DFT-r2SCAN gives orthorhombic yttrium germanide YGe2 (Cmcm) a C11 of 138 GPa, a C12 of 61.9 GPa, a C13 of 47.5 GPa, a C22 of 95.7 GPa, a C23 of 51.2 GPa and a C33 of 169 GPa.
DFT-r2SCAN predicts that monoclinic Y2Rh2Sn intermetallic (C2/c) has a C11 of 159 GPa, a C12 of 88.3 GPa, a C13 of 82.3 GPa, a C22 of 146 GPa, a C23 of 90.9 GPa and a C33 of 154 GPa.
r2SCAN+rVV10 gives monoclinic (ClO2)RuF6 (P2/c) a C44 of 10.0 GPa, a C55 of 8.5 GPa, a C66 of 7.2 GPa, a C15 of 3.6 GPa, a C25 of 2.1 GPa and a C35 of -1.3 GPa.
r2SCAN+rVV10 gives Sr2ZnSbN (P21/m) a C46 of 3.4 GPa.
DFT-r2SCAN predicts that monoclinic calcium zinc tin fluoride Ca2ZnSnF8 (P2/m) has a C11 of 100 GPa, a C12 of 72.4 GPa, a C13 of 55.4 GPa, a C22 of 134 GPa, a C23 of 55.8 GPa and a C33 of 155 GPa.
DFT-r2SCAN predicts that Y2Rh2Al3 (C2/m) has a C46 of -1.0 GPa.
r2SCAN+rVV10 gives triclinic C24H32FeN8O4 (P-1) a C24 of -1.6 GPa, a C25 of -0.5 GPa, a C26 of -4.7 GPa, a C34 of 11.6 GPa, a C35 of 1.3 GPa and a C36 of 1.2 GPa.
r2SCAN+rVV10 predicts that Sn2Te5 (C2/m) has a C11 of 39.1 GPa, a C12 of 9.8 GPa, a C13 of 12.4 GPa, a C22 of 55.0 GPa, a C23 of 13.9 GPa and a C33 of 25.7 GPa.